DFT results

[PET-OMat-S (machine-learned potential)] Hf2ZrVO8 in No. 25: lowest ω_opt(Γ) (< 0 if imaginary) = -92.73 cm⁻¹
[PET-OMat-S (machine-learned potential)] HfZrNbN3 in No. 156, (0001) biaxial strain, ε = +0.8%: V/N = 11.7 Å^3/atom